baddeleyite (ZrO2), Hf on the Zr site paired with Ga on the Zr site, charge 0, spin 1/2, about C1 symmetry, nucleus: Zr with 7 O at 2.05 to 2.29 Å, 2.29 Å from the atom with the most spin by DD-PBE0 on HSE06 geometries (remark: a lower, rearranged state exists) => ⁹¹Zr quadrupole coupling constant C_Q -35.1 MHz, ∫(ρ↑ − ρ↓) dV over the atom's Voronoi cell -0.012 electrons